First-principles data

A K-for-Sr substitution in Al6Zn2Sr (No. 123) (substitution level 1/4) was studied in GAM (remark: doubtful: it includes the strain energy of another functional's geometry), where its substitution energy equals 1.62 eV.
Within r²SCAN+D4, Ba substituting for Cs in CsYbCl3 (R-3m) (1 in 7) is found to have a substitution energy of 1.95 eV.
An Au-for-Ir substitution in NiIrScMg (No. 216) (substitution level 1/8) was studied in r²SCAN, where its substitution energy equals 0.32 eV.
A Se-for-B substitution (3-fold site) in Fe2UB6 (No. 71) (substitution level 1/18) was studied in TM (remark: doubtful: it includes the strain energy of another functional's geometry), where its substitution energy equals 5.31 eV.
Within MACE-MPA-0 (machine-learned potential), an Al-for-Si substitution (next to 9 Si, 4 Ti and 1 W) in WTi3Si8 (No. 21) (substitution level 1/16) is found to have a substitution energy of 0.37 eV.
Within LDA, a Nb-for-W substitution in W2Ta3 (No. 139) (substitution level 1/10) (remark: doubtful: it includes the strain energy of another functional's geometry) is found to have a substitution energy of 0.28 eV.
An As-for-Ge substitution in In3CoSc3Ge2 (No. 157) (substitution level 1/6) was studied in r²SCAN, where its substitution energy equals -0.21 eV.
A Mo-for-vanadium substitution (12-fold site) in V5Sb4 (No. 87) (substitution level 1/15) was studied in r²SCAN+SOC, where its substitution energy equals 0.05 eV.
Within HSE06, a Ga-for-Ge substitution in CoCrGe (No. 194) (substitution level 1/12) (remark: doubtful: it includes the strain energy of another functional's geometry) is found to have a substitution energy of 0.47 eV.
A Ta-for-Ti substitution in PtCoWTi (No. 47) (substitution level 1/8) was studied in r²SCAN, where its substitution energy equals 0.26 eV.
Within r²SCAN, In substituting for Pd in CaPt3PdB (P6/mmm) (1 in 6) (remark: doubtful) is found to have a substitution energy of -1.22 eV.
A Co-for-In substitution in silver indium selenide (No. 166) (substitution level 1/7) was studied in PBEsol, where its substitution energy equals 0.88 eV.
Within MS-B86bl, a Zr-for-Ta substitution (next to 12 Co and 4 Ta) in ordered Ta0.75Nb0.25Co2 (No. 115) (substitution level 1/6) (remark: doubtful: it includes the strain energy of another functional's geometry) is found to have a substitution energy of -0.28 eV.
Within PET-OMat-S (machine-learned potential), a Pb-for-Sb substitution in PtZr6Sb2 (No. 157) (substitution level 1/12) is found to have a substitution energy of 1.22 eV.
A Ni-for-Pt substitution in AgPtNb6 (No. 200) (substitution level 1/4) was studied in BEEF-vdW, where its substitution energy equals 1.43 eV.
Within LDA, Pt substituting for Pd (8-fold site) in Pd4CuIn3 (P4/mmm) (1 in 16) (remark: doubtful: it includes the strain energy of another functional's geometry) is found to have a substitution energy of 0.21 eV.
Within rVV10, a P-for-S substitution (site 3 of 6) in Sb3AsS6 (No. 11) (substitution level 1/24) is found to have a substitution energy of 1.45 eV.
An Au-for-Ti substitution in NiAs-type titanium monosulfide (substitution level 1/18) was studied in PET-OMat-S (machine-learned potential), where its substitution energy equals 4.41 eV.
Within PET-MAD-S 1.6 (machine-learned potential), a S-for-Sb substitution (site 5 of 7) in Ga5In2Sb7 (No. 1) (substitution level 1/14) is found to have a substitution energy of 0.00 eV.
Within HSE06, a Hg-for-Ga substitution (site 4 of 5) in Ga5InAs3Sb3 (No. 1) (substitution level 1/20) (remark: doubtful) is found to have a substitution energy of 1.31 eV.
Within PBEsol, Br substituting for S (site 1 of 3) in Ti4PdS8 (C2/m) (1 in 16) is found to have a substitution energy of 0.12 eV.
Within PET-OMat-S (machine-learned potential), a P-for-Se substitution (next to 4 Hg) in Hg3MgSe2Te2 (No. 25) (substitution level 1/8) is found to have a substitution energy of 0.97 eV.
A Ga-for-Ge substitution in Sr3GeO5 (No. 140) (substitution level 1/4) was studied in PBEsol, where its substitution energy equals 1.42 eV.
Na substituting for Mo (6-fold site) in beta′-MoO3 (P21/c) (1 in 8) was studied in r²SCAN+rVV10 (remark: doubtful: it includes the strain energy of another functional's geometry), where its substitution energy equals 11.58 eV.
Within r²SCAN, a W-for-Ti substitution in LN-type zinc metatitanate (substitution level 1/8) is found to have a substitution energy of 4.86 eV.
Within PBEsol, a Cd-for-Ga substitution in AlGa2In3Sb6 (No. 115) (substitution level 1/4) is found to have a substitution energy of 0.52 eV.
Within r²SCAN+rVV10, a Ge-for-As substitution in MgNaAsO4 (No. 82) (substitution level 1/5) is found to have a substitution energy of 1.88 eV.
Within r²SCAN+D3(BJ), a Na-for-Ta substitution (site 2 of 2) in 4Hb-tantalum disulfide (substitution level 1/12) is found to have a substitution energy of 3.28 eV.
Within optPBE-vdW, an In-for-Sc substitution in wolframite-type scandium niobate (substitution level 1/4) (remark: doubtful: it includes the strain energy of another functional's geometry) is found to have a substitution energy of 5.36 eV.
Within r²SCAN+D3(BJ), Lu substituting for Mg in Mg2GeO4 (Fd-3m) (1 in 8) is found to have a substitution energy of 0.95 eV.
A Ga-for-Nb substitution in A15 PtNb3 (No. 223) (substitution level 1/24) was studied in r²SCAN, where its substitution energy equals -0.20 eV.
Within HSE06, a Sn-for-As substitution in Ga3InP2As2 (No. 38) (substitution level 1/8) (remark: doubtful: it includes the strain energy of another functional's geometry) is found to have a substitution energy of 2.16 eV.